Formula & Symmetry & Theory & Result \\
\hline
RbAu4In2 & I4/mcm & r2SCAN+rVV10 & density 11.31 g/cm³; energy above competing phases -10 meV/atom; cohesive energy 3.34 eV/atom; states at Fermi level 0.27 per eV per atom \\
RbPd4Si4 & I4/m & r2SCAN & density 6.31 g/cm³; energy above competing phases -19 meV/atom; cohesive energy 4.48 eV/atom; states at Fermi level 0.13 per eV per atom \\
Au2HgSn3 & P6_3/mcm & r2SCAN+rVV10 & density 10.89 g/cm³; energy above competing phases 73 meV/atom; cohesive energy 3.15 eV/atom; states at Fermi level 0.45 per eV per atom \\
Y3Ir2 & R-3 & r2SCAN & density 9.23 g/cm³; energy above competing phases 20 meV/atom; cohesive energy 6.15 eV/atom; states at Fermi level 0.54 per eV per atom \\
Ti5CoGa4 & P4/mmm & r2SCAN & density 6.38 g/cm³; energy above competing phases 44 meV/atom; cohesive energy 4.42 eV/atom; states at Fermi level 0.63 per eV per atom \\
Ba2ZnWO6 & Fm-3m & r2SCAN & density 7.67 g/cm³; energy above competing phases -17 meV/atom; cohesive energy 5.76 eV/atom \\
SrRu2P2 & I4/mmm & r2SCAN+rVV10 & density 6.44 g/cm³; energy above competing phases -204 meV/atom; cohesive energy 5.52 eV/atom; states at Fermi level 0.31 per eV per atom \\
NaMoO3(OH)·H2O & P2_1 & r2SCAN+rVV10 & density 3.31 g/cm³; energy above competing phases 52 meV/atom; cohesive energy 4.49 eV/atom \\
Li2(BF4)F & C2/m & r2SCAN & density 2.27 g/cm³; energy above competing phases 12 meV/atom; cohesive energy 4.88 eV/atom \\
Rb2Ge2Si2O7 & P-3m1 & r2SCAN+rVV10 & density 4.00 g/cm³; energy above competing phases -21 meV/atom; cohesive energy 5.43 eV/atom \\
KBa4Nb3S12 & P-1 & r2SCAN+rVV10 & density 3.64 g/cm³; cohesive energy 5.06 eV/atom \\
ZnAl2SiP4 & I-42m & r2SCAN+rVV10 & density 2.87 g/cm³; cohesive energy 4.08 eV/atom \\
Li2NbS3 & P-1 & r2SCAN & density 3.33 g/cm³; energy above competing phases 44 meV/atom; cohesive energy 4.44 eV/atom \\
ordered Ga0.5Al1.5O3 & R3 & r2SCAN & density 4.67 g/cm³; energy above competing phases 10 meV/atom; cohesive energy 6.06 eV/atom \\
LiMgH3 & Pnma & r2SCAN & density 1.23 g/cm³; cohesive energy 2.38 eV/atom \\
NdAgPo2 & P2_12_12_1 & r2SCAN & density 8.24 g/cm³; energy above competing phases 55 meV/atom \\